{"compound": "(C6H10N2)Br2", "space_group": "P-1", "method": "hybrid DFT (HSE06)", "computed energy gap [eV]": 4.73}
{"compound": "Ni8AlGe7Te8O48", "space_group": "P312", "method": "r2SCAN+U", "remark": "the magnetic order is undecided", "net spin moment [Bohr magnetons per atom]": 0.12}
{"compound": "Pt2ThO4", "space_group": "I4_1/a", "system": "N_O defect", "method": "the study of a defect (r2SCAN, against HSE06's band edges)", "defect formation energy (DFE) with EF at the center of the band gap, under defect-favoring growth conditions [eV]": 2.02}
{"compound": "Cd3TeI4", "space_group": "I-4m2", "method": "r2SCAN+rVV10", "net spin moment [Bohr magnetons per atom]": 0.00}
{"compound": "Mg11As4Se5", "space_group": "C2/m", "method": "DFT (r2SCAN)", "mass per unit volume [g cm⁻³]": 3.19, "ΔE vs. competing phases [meV per atom]": 32, "cohesive energy Ec [eV atom⁻¹]": 3.25}
{"compound": "ZnBeS2", "space_group": "I-42d", "method": "DFT (r2SCAN)", "computed minimum vertical gap between the valence and conduction bands [eV]": 3.56}
{"compound": "GdO(OH) (gadolinium oxide hydroxide)", "space_group": "P2_1/m", "method": "PBEsol, at the ground state's structure", "Ce(III) 5d level depth below EC (est.) [eV]": -0.05}
{"compound": "BeRh2O4", "space_group": "Pnma", "system": "ion: Cu, by: interstitial, directions: 1", "method": "a learned potential (on structures that it relaxed and DFT didn't)", "lowest barrier to long-range interstitial Cu migration from a machine-learned interatomic potential [eV]": 1.36}
{"compound": "Ba6Ga2TeO12", "space_group": "C2/m", "method": "r2SCAN+rVV10", "net spin moment [Bohr magnetons per atom]": 0.00}
{"compound": "Eu3Al2Si3O12", "space_group": "Ia-3d", "method": "the free ion's multiplets", "effective magnetic moment of the free f ion at room temperature [Bohr magnetons]": 7.9}
{"compound": "VF4 (vanadium(IV) fluoride)", "space_group": "P2_1/c", "system": "(100) facet", "method": "r2SCAN+rVV10", "semilocal ionization energy [eV]": 8.41, "electron affinity at the semilocal level [eV]": 6.90}
{"compound": "Sn5(PO4)6", "space_group": "R3", "method": "DFT (r2SCAN)", "formation enthalpy [eV atom⁻¹]": -2.17}
{"compound": "Dy5Tc(BO3)6", "space_group": "P-1", "method": "DFT (r2SCAN)", "remark": "4f moments left out; the magnetic order is undecided", "net spin moment [Bohr magnetons per atom]": 0.07}
{"compound": "TlSr2NbO6", "space_group": "P2_1/c", "method": "DFT (PBEsol)", "mass per unit volume [g cm⁻³]": 6.83, "ΔE vs. competing phases [meV per atom]": 4}
{"compound": "Ga2Al4O9", "space_group": "P3c1", "method": "DD-RSH-CAM with spin-orbit coupling", "computed DD-RSH-CAM direct–fundamental gap difference Eg,dir − Eg [eV]": 0.05}
{"compound": "Na2AgAl13Te20", "space_group": "P1", "system": "(1-10) facet", "method": "DFT (r2SCAN)", "remark": "may be polar", "surface energy [J/m^2]": 0.23}
{"compound": "Ta3V3C", "space_group": "Fd-3m", "system": "(211) facet", "method": "DFT (r2SCAN)", "surface energy [J/m^2]": 3.10}
{"compound": "CaCoSi2", "space_group": "P2_1/m", "method": "DFT (r2SCAN)", "bulk modulus K [GPa]": 111}
{"compound": "TlGaSe2 (thallium gallium selenide)", "space_group": "I4/mcm", "method": "r2SCAN+rVV10", "formation enthalpy [eV atom⁻¹]": -0.67}
{"compound": "Be3AlPON4", "space_group": "P2_1", "method": "r2SCAN+rVV10", "V/N [Å³/atom]": 8.1}
{"compound": "Mg2InN", "space_group": "Pmmn", "method": "DFT (r2SCAN)", "formation enthalpy [eV atom⁻¹]": -0.56}
{"compound": "Mn10RhPd33I2", "space_group": "Amm2", "system": "(001) facet", "method": "DFT (r2SCAN)", "surface energy [J/m^2]": 0.08}
{"compound": "NaSrGaTeO6", "space_group": "I-4", "method": "DD-r2SCANH with spin-orbit coupling", "difference between the lowest direct and fundamental band gaps (E_dir − Eg) in DD-r2SCANH [eV]": 0.00}
{"compound": "PaP2 (protactinium diphosphide)", "space_group": "P4/nmm", "system": "(001) facet", "method": "DFT (r2SCAN)", "E_vac − EF [eV]": 4.72}